Computed values

NaI in Fm-3m by DFT-PBE -> low-frequency dielectric constant 8.1; vs experiment: static permittivity 7.46 (NaCl structure, 350 K)
AlNO4 in P21, (100) surface, 11.6 Å film by DFT-PBEsol -> calculated lowest direct bandgap 2.035 eV